| compound | space group | case | method | result |
|---|---|---|---|---|
| YHf2N3 | #164 | - | r2SCAN+D3(BJ)-ATM | electronic DOS in a window of about ±0.2 eV centered on the Fermi energy 0.237 states/eV per atom |
| AlB3As4 | #160 | - | PBEsol | electronic DOS in a window of about ±0.2 eV centered on the Fermi energy 0.087 states/eV per atom; G_VRH 70.86 GPa; Young's modulus (Voigt–Reuss–Hill average) 174.6 GPa; second-order elastic constant C11 202.8 GPa; second-order elastic constant C12 38.51 GPa; second-order elastic constant C13 60.09 GPa |
| Ti3RhZn2 | #99 | - | vdW-DF3-opt1 | electronic DOS in a window of about ±0.2 eV centered on the Fermi energy 0.709 states/eV per atom |
| In2GaAsP2 | #8 | - | HSE06 | electronic DOS in a window of about ±0.2 eV centered on the Fermi energy 0.175 states/eV per atom |
| AuPd3 | #139 | - | HSE06 | electronic DOS in a window of about ±0.2 eV centered on the Fermi energy 0.954 states/eV per atom; mean Fermi velocity ⟨vF⟩ 3.655 10⁵ m/s |
| Y4HfRu | #123 | - | PBEsol | electronic DOS in a window of about ±0.2 eV centered on the Fermi energy 1.204 states/eV per atom; G_VRH 21.27 GPa; Young's modulus (Voigt–Reuss–Hill average) 56.23 GPa; second-order elastic constant C11 133.2 GPa; second-order elastic constant C12 14.23 GPa; second-order elastic constant C13 41.01 GPa |
| ScCo3B2 | #191 | - | r²SCAN | electronic DOS in a window of about ±0.2 eV centered on the Fermi energy 0.526 states/eV per atom; Drude plasma energy ħω_p averaged over directions 4.413 eV; Drude plasma frequency for light polarized in the basal plane 2.421 eV; free-carrier plasma energy in the c direction 6.835 eV; bulk resistivity × MFP, directional mean 10.48 10⁻¹⁶ Ω m²; resistivity–mean free path product in the basal plane 28.35 10⁻¹⁶ Ω m² |
| LuPdCuSn | #216 | in the ScPdCuSn lattice | HSE06 | electronic DOS in a window of about ±0.2 eV centered on the Fermi energy 0.228 states/eV per atom; mean Fermi velocity ⟨vF⟩ 7.704 10⁵ m/s |
| Hf3TiC2Si2 | #156 | - | HSE06 | electronic DOS in a window of about ±0.2 eV centered on the Fermi energy 0.261 states/eV per atom |
| HfZrS3Te | #156 | ε_biax = +1.5% in the (0001) plane, all other strains zero | HSE06+D3(BJ) | electronic DOS in a window of about ±0.2 eV centered on the Fermi energy 0.118 states/eV per atom; strain-induced change in total energy 5.014 meV atom⁻¹; ⟨σ∥⟩ (tension positive) 2.173 GPa |
| Ir3Pd3Ge2Si | #174 | - | MS-PBEl | electronic DOS in a window of about ±0.2 eV centered on the Fermi energy 0.686 states/eV per atom |
| InGeGaTe3 | #156 | - | WC | electronic DOS in a window of about ±0.2 eV centered on the Fermi energy 0.384 states/eV per atom |
| PtAgCu | #107 | in the AuAgCu lattice | PBEsol | electronic DOS in a window of about ±0.2 eV centered on the Fermi energy 0.401 states/eV per atom; mean Fermi velocity ⟨vF⟩ 7.740 10⁵ m/s; Drude plasma energy ħω_p averaged over directions 6.660 eV; Drude plasma frequency for light polarized in the basal plane 7.018 eV; free-carrier plasma energy in the c direction 5.878 eV; bulk resistivity × MFP, directional mean 9.069 10⁻¹⁶ Ω m² |
| Pt3TeS5 | #8 | - | rev-vdW-DF2 | electronic DOS in a window of about ±0.2 eV centered on the Fermi energy 0.112 states/eV per atom |
| BaSbSi | #187 | - | PBEsol | electronic DOS in a window of about ±0.2 eV centered on the Fermi energy 0.585 states/eV per atom; mean Fermi velocity ⟨vF⟩ 6.058 10⁵ m/s; Drude plasma energy ħω_p averaged over directions 4.806 eV; Drude plasma frequency for light polarized in the basal plane 5.290 eV; free-carrier plasma energy in the c direction 3.651 eV; bulk resistivity × MFP, directional mean 15.45 10⁻¹⁶ Ω m² |
| Cu2Zn3O5 | #160 | in the Cd2Zn3O5 lattice | HSE06 | electronic DOS in a window of about ±0.2 eV centered on the Fermi energy 0.308 states/eV per atom |
| Zr4Ag | I4/mmm | - | PBEsol | electronic DOS in a window of about ±0.2 eV centered on the Fermi energy 0.856 states/eV per atom; Drude plasma energy ħω_p averaged over directions 3.395 eV; Drude plasma frequency for light polarized in the basal plane 3.549 eV; free-carrier plasma energy in the c direction 3.062 eV; bulk resistivity × MFP, directional mean 16.33 10⁻¹⁶ Ω m²; resistivity–mean free path product in the basal plane 14.41 10⁻¹⁶ Ω m² |
| Ga3BNAs3 | #8 | - | PBEsol | electronic DOS in a window of about ±0.2 eV centered on the Fermi energy 0.108 states/eV per atom; G_VRH 45.52 GPa; Young's modulus (Voigt–Reuss–Hill average) 115.8 GPa; polycrystalline Poisson's ratio ν (Hill average) 0.272; longitudinal sound velocity vl (polycrystalline) 5.157 km/s; transverse acoustic velocity vT in polycrystalline form 2.887 km/s |
| Li3Tl | #225 | pressure: 1.5 GPa | HSE06 | electronic DOS in a window of about ±0.2 eV centered on the Fermi energy 0.325 states/eV per atom; mean Fermi velocity ⟨vF⟩ 10.10 10⁵ m/s |
| FeSi2 | Fm-3m | +2.4% biaxial strain in the (001) plane | PBEsol | electronic DOS in a window of about ±0.2 eV centered on the Fermi energy 0.851 states/eV per atom; mean Fermi velocity ⟨vF⟩ 4.089 10⁵ m/s; strain-induced change in total energy 5.914 meV atom⁻¹; ⟨σ∥⟩ (tension positive) 3.781 GPa |
| NbNiSi | #139 | - | HSE06 | electronic DOS in a window of about ±0.2 eV centered on the Fermi energy 0.511 states/eV per atom |
| TiV3 | #225 | - | r²SCAN | electronic DOS in a window of about ±0.2 eV centered on the Fermi energy 1.813 states/eV per atom; mean Fermi velocity ⟨vF⟩ 3.364 10⁵ m/s; Drude plasma energy ħω_p averaged over directions 6.805 eV; bulk resistivity × MFP, directional mean 4.129 10⁻¹⁶ Ω m² |
| Ga3AlN3Sb | Cm | +1.2% biaxial strain in the (001) plane | r²SCAN | electronic DOS in a window of about ±0.2 eV centered on the Fermi energy 0.020 states/eV per atom; strain-induced change in total energy 2.233 meV atom⁻¹; ⟨σ∥⟩ (tension positive) 2.032 GPa |
| iron monoselenide | #194 | - | AM05+SOC | electronic DOS in a window of about ±0.2 eV centered on the Fermi energy 1.044 states/eV per atom; maximum atom-resolved spin moment 1.688 Bohr magnetons; maximum absolute site-resolved orbital moment m_orb 0.071 Bohr magnetons |